| compound | space group | system | lab value | method | remark | electron effective mass [m_e] |
|---|---|---|---|---|---|---|
| Hf4Pt4TlInSb2 | No. 82 | - | - | r2SCAN+rVV10 | doubtful | 0.74 |
| C22H12S2 | No. 4 | at a pressure of 4 GPa | - | rVV10 | - | 1.40 |
| C8H18N2O4 | No. 12 | - | - | rVV10 | - | 2.52 |
| MgCd3SSe3 | No. 156 | biaxial ε∥ = -1.5%, (0001) plane | - | PBEsol | - | 0.11 |
| LiAlZr2O6 | No. 25 | - | - | r²SCAN | - | 0.57 |
| Ba2TeSe2 | No. 139 | - | - | r²SCAN | - | 0.38 |
| YBrClI | No. 2 | +0.5% [010] uniaxial strain | - | HSE06+D3(BJ) | - | 1.10 |
| germanium carbide | No. 156 | at a pressure of 6 GPa | - | r²SCAN | - | 0.45 |
| RaBi2O6 | No. 162 | - | - | PBEsol | - | 0.38 |
| C10H22MnN4O16P4 | No. 2 | - | - | SOGGA | doubtful | 7.46 |
| C7H8S | No. 4 | biaxial ε∥ = +1.2%, (010) plane | - | LDA | - | 1.59 |
| Na2CdCl4 | C2/m | - | - | r²SCAN | - | 0.43 |
| C4H4N6S2 | No. 15 | at a pressure of 8 GPa | - | r2SCAN+D3(BJ) | doubtful: two programs disagree under rVV10 | 2.84 |
| Al2O3 | C2/m | - | - | PBEsol | - | 0.37 |
| cubic CaSiO3 perovskite | Pm-3m | -2.25% biaxial strain in the (001) plane, other dimensions held | - | HSE06 | - | 0.40 |
| Cu2HPS4 | No. 1 | - | - | PBEsol+D3(BJ) | - | 0.48 |
| C2Cl3N | No. 14 | at a pressure of 1.5 GPa | - | LDA | - | 1.11 |
| copper(I) phosphate | No. 164 | - | - | rev-vdW-DF2 | - | 0.81 |
| Cd4SSe2Te | No. 160 | - | - | AK13 | - | 0.21 |
| C6H6S6 | P21/c | +0.8% uniaxial strain along [010] | - | rVV10 | - | 1.49 |
| PdS2Br6 | No. 2 | same cell size and shape as PdSe2Br6 | - | rVV10 | - | 1.47 |
| GeO2 | P21/c | - | - | r²SCAN | - | 0.41 |
| Hf3ZrO8 | I-42m | +2% biaxial strain in the (001) plane | - | LDA | - | 0.76 |
| Ge20H46N2O2Zn2 | No. 2 | - | - | r2SCAN+D3(BJ) | - | 1.00 |
| selenium trioxide | No. 114 | - | - | LAK | - | 0.61 |
| RbKCuP | No. 11 | - | - | HSE06 | - | 0.43 |
| Cs4Au2SbP | Amm2 | - | - | TM | - | 0.42 |
| Ga2TeSe4 | No. 87 | ε = +2% along [001], all other strain components zero | - | HSE06 | - | 0.25 |
| fcc argon | No. 225 | biaxial ε∥ = +1.6%, (111) plane | unstrained Ar (solid, Fm-3m): electron mass = 0.5 m_e (from Wannier series of Xe impurity, impurity exciton spectra) | GLLB-SC | - | 0.65 |
| Cs2PbF2Br2Cl2 | No. 69 | - | - | r²SCAN | - | 0.59 |
| Bi2InS4I | No. 12 | biaxial ε∥ = -1.5%, (001) plane | - | r²SCAN | - | 0.37 |
| Cs3MnO4 | No. 121 | same cell size and shape as Cs3ReO4 | - | r²SCAN | doubtful | 4.46 |